Task: estimate the DD-PBE0 on HSE06 geometries result for gold at the titanium position in tetragonal TiSrO3 (charge 0, spin 1/2, about C1 symmetry, nucleus: Sr with 12 O at 2.62 to 2.97 Å, 3.38 Å from the atom with the most spin) (remark: this charge is never the stable one; some of the distortion may be the host's own; the isotropic part lacks core polarization).
Answer: isotropic ⁸⁷Sr hyperfine coupling a 0.69 MHz and axial ⁸⁷Sr hyperfine coupling b (A∥ = a + 2b) -0.02 MHz